Simulation summary

| formula | space group | system | method | softest optical mode frequency at q = 0 (negative if unstable) [cm^-1] |
|---|---|---|---|---|
| tetragonal AgIn2PSe2 | I-4m2, tetragonal | biaxially strained by +1% in the (001) plane | DFT-r2SCAN | 30.63 |
| HfTe | I41md | +2.25% shear strain between [110] and [001] | DFT-PBEsol | 95.19 |
| H3SBr | R3m | -3% uniaxial strain along [1-100] | HSE06+D3 | 110.8 |
| trigonal K3H2F | P-3m1, trigonal | - | vdW-DF-cx | 74.79 |